Simulation summary

crystal	space group	system	functional	remark	result
3R-NbS₂	-	-0.5% biaxial strain in the (0001) plane	LDA+SOC	-	density of electronic states g(E) within roughly 0.2 eV on either side of the Fermi level 0.919 states/eV per atom; average Fermi velocity 2.317 10⁵ m/s
Au5Ni	P4/mmm	-	DFT-r2SCAN	-	density of electronic states g(E) within roughly 0.2 eV on either side of the Fermi level 0.431 states/eV per atom; G_VRH 27.79 GPa; Hill-averaged Young's modulus 78.84 GPa; elastic constant C11 193.8 GPa; elastic constant C12 137.2 GPa; elastic constant C13 152.7 GPa
TiSnS₂Se₂	#6	-	DFT-r2SCAN	-	density of electronic states g(E) within roughly 0.2 eV on either side of the Fermi level 0.183 states/eV per atom
HfZrCN	Pmm2	-	r2SCAN+D3(BJ)-ATM+SOC	-	density of electronic states g(E) within roughly 0.2 eV on either side of the Fermi level 0.395 states/eV per atom
TiTa₃Si₂	#42	-	r2SCAN+SOC	-	density of electronic states g(E) within roughly 0.2 eV on either side of the Fermi level 0.573 states/eV per atom
Hf₂GaSb₃	#115	at 3 GPa	optB88-vdW	-	density of electronic states g(E) within roughly 0.2 eV on either side of the Fermi level 0.383 states/eV per atom
WVC₂	#38	-	DFT-r2SCAN	-	density of electronic states g(E) within roughly 0.2 eV on either side of the Fermi level 0.705 states/eV per atom
TaRh₂B₄	#71	+1.5% uniaxial strain along [001], other dimensions held	HISS	-	density of electronic states g(E) within roughly 0.2 eV on either side of the Fermi level 0.167 states/eV per atom; total energy per atom referenced to zero strain 4.061 meV atom⁻¹; applied uniaxial stress (σ > 0 for tension) 9.187 GPa
Nb6PdGa	Pm-3	-	SOGGA	-	density of electronic states g(E) within roughly 0.2 eV on either side of the Fermi level 1.482 states/eV per atom
lonsdaleite-type Sn	-	-1% biaxial strain in the (0001) plane	DFT-HSE06	-	density of electronic states g(E) within roughly 0.2 eV on either side of the Fermi level 0.010 states/eV per atom; total energy per atom referenced to zero strain 2.329 meV atom⁻¹; mean biaxial stress (tension positive) -1.079 GPa
TaAs₂	#181	-	HISS	doubtful	density of electronic states g(E) within roughly 0.2 eV on either side of the Fermi level 0.378 states/eV per atom
SrPdCuGe2	I-4m2	at 12 GPa	DFT-HSE06	-	density of electronic states g(E) within roughly 0.2 eV on either side of the Fermi level 0.326 states/eV per atom
Pb7Si	P-43m	-	DFT-r2SCAN	-	density of electronic states g(E) within roughly 0.2 eV on either side of the Fermi level 0.242 states/eV per atom
PtCu₃	#65	on the lattice of PtPd3	OFR2	-	density of electronic states g(E) within roughly 0.2 eV on either side of the Fermi level 0.435 states/eV per atom; average Fermi velocity 5.966 10⁵ m/s
HfAuAl	#194	-	r2SCAN+rVV10	-	density of electronic states g(E) within roughly 0.2 eV on either side of the Fermi level 0.619 states/eV per atom
Ag₃InAl₆	#164	-	WC	doubtful	density of electronic states g(E) within roughly 0.2 eV on either side of the Fermi level 0.332 states/eV per atom
Fe₂Zn₂Ge	#164	-	AM05	-	density of electronic states g(E) within roughly 0.2 eV on either side of the Fermi level 0.594 states/eV per atom; near-EF spin polarization -17.70 %; largest on-site spin moment 2.045 Bohr magnetons
Ti₃Mo₂	#166	-	DFT-PBEsol	-	density of electronic states g(E) within roughly 0.2 eV on either side of the Fermi level 1.274 states/eV per atom; G_VRH 56.47 GPa; Hill-averaged Young's modulus 151.9 GPa; elastic constant C11 240.2 GPa; elastic constant C12 141.8 GPa; elastic constant C13 110.1 GPa
NbCuZn	#187	on the lattice of NbIrZn	revTPSS	-	density of electronic states g(E) within roughly 0.2 eV on either side of the Fermi level 0.668 states/eV per atom; average Fermi velocity 3.174 10⁵ m/s
NiGaAl	#216	-	HISS	-	density of electronic states g(E) within roughly 0.2 eV on either side of the Fermi level 0.306 states/eV per atom; average Fermi velocity 12.87 10⁵ m/s
Mn₄STe₃	#160	on the lattice of Zn4STe3	DFT-r2SCAN	-	density of electronic states g(E) within roughly 0.2 eV on either side of the Fermi level 0.240 states/eV per atom; near-EF spin polarization -60.46 %; largest on-site spin moment 4.505 Bohr magnetons
Ni₂CuAl₃	#164	-	SCAN	-	density of electronic states g(E) within roughly 0.2 eV on either side of the Fermi level 0.248 states/eV per atom
ZrTi₃	#63	-	HSE12s	-	density of electronic states g(E) within roughly 0.2 eV on either side of the Fermi level 0.668 states/eV per atom
SrLa2Al2	Cmmm	-	r2SCAN+SOC	-	density of electronic states g(E) within roughly 0.2 eV on either side of the Fermi level 1.108 states/eV per atom